Simulation summary

Crystal & Case & Method & Remark & Minimum single-hop barrier for vacancy migration, q = +2 [eV] \\
\hline
vacant O site in amorphous InGaZnO4 (270 K/ps quench) & average over 3 sites, each O site surrounded by 1 In + 2 Ga & HSE06 & a learned potential made the glass; not checked against measurements & 0.88 \\